The band of the Si-H stretch of SiH bonded to Ge and two Si (one mode per cell) at the reacting site after the step SiHCl3(g) → SiCl3* + H* (at the two atoms of one dimer (bare Si and bare Ge)) on clean Si(001)-2×1 (2.4 nm² cell) was studied in PBEsol (remark: the product may have lower forms), where its mean bond distance of the stretching bonds equals 1.506 Å.

Within PBEsol ΔSCF on HSE06 geometries, a Si atom (bonded to 4 O at 1.58 to 1.81 Å; 3.9 Å from the defect's centre; 3.0 Å into the amorphous SiO2 from the interface) at an O vacancy (charge +1; spin moment 1 μB; 4.6 Å into the amorphous SiO2 from the interface) in a stack of SiO2 on 4H-SiC(1-100) (remark: atoms' shifts narrowly missed their lab check; one small model of the interface; atoms move off their sites; the frozen core made Si's shifts 12% too large in test molecules; includes this model's interface dipole; not converged with the cell's size) is found to have a Si 2p initial-state shift with respect to the average binding energy in the interior of the 4H-SiC without the defect of 2.06 eV.

Within rev-vdW-DF2, the reaction CF2* → CF* + F* on Ir(100) (remark: this method missed its lab check) is found to have a transition-state energy relative to the adsorbed reactant of 0.44 eV.

Within r2SCAN+rVV10, the reaction I* + H* → HI(g) (recombinative desorption) at two neighbouring top atoms (Ge-I and Ge-H) on otherwise H-covered Ge(111) (1.25 nm² cell) is found to have a change in zero-point energy on reaction to the separated products of -0.09 eV.

*CHC(O)CHCO + *O → *CC(O)CHCO + *OH on Rh(100) was studied in harmonic transition-state theory on optB88-vdW//rev-vdW-DF2 (remark: the same calculation in rev-vdW-DF2 missed its lab check on barriers), where its log10 of the forward rate constant in site⁻¹ s⁻¹ at 200 °C and unit coverages equals 2.9, its log10 of the forward rate constant in site⁻¹ s⁻¹ at 300 °C and unit coverages equals 4.6, its log10 of the forward rate constant in site⁻¹ s⁻¹ at 400 °C and unit coverages equals 5.8 and its log10 of the reverse rate coefficient in s⁻¹ per surface site at 300 °C, for unit coverages of the reacting species equals 4.4.

Within RPBE//r2SCAN+rVV10, the reaction N-H* + SiH2(NEt2)2 → N-SiH2(NEt2)* + HNEt2 (first ligand exchange) on TiN(111) surface with every next-layer N site occupied by NH (A = 0.93 nm² per surface cell) (remark: r2SCAN+rVV10 missed its lab check on barriers; a higher saddle may lie on the way; crowded by its periodic images) is found to have a barrier height referenced to the adsorbed state of 1.65 eV and an ETS − E(separated reactants) of 2.20 eV.

aqueous-phase Si–O bond scission in the SiO2 cluster model Si(OH)F2-OSi(OH)3 by HO2⁻ without O–O cleavage in the anion (3 additional explicit waters, etchant concentration 1 mol/L, associative mechanism, alternative to the lowest-energy path located) was studied in ωB97M-V/SMD//B3LYP-D4 (remark: this method missed its lab check), where its Δ‡G at 25 °C (greatest increase from the reactants or any preceding local minimum) equals 87.5 kJ mol⁻¹.

a Si dangling bond (backed by two Si and one Ge) near the interface of HfO2/SiO2 on Si0.75Ge0.25(001) strained to Si (0.4 Å into the Si0.75Ge0.25 from interface 1, the upper (001) face of Si0.75Ge0.25 against SiO2, total charge -1, reaction: Si-H → H in one of that atom's back bonds) was studied in HSE06 (remark: one path at one site in one model; the bonds that change differ from those named; this method missed its lab check), where its energy of the transition state relative to the neutral passivated site alone and an electron at the conduction edge of Si0.75Ge0.25 equals 2.10 eV and its energy of the final state relative to the neutral passivated site alone and an electron at the conduction edge of Si0.75Ge0.25 equals 1.77 eV.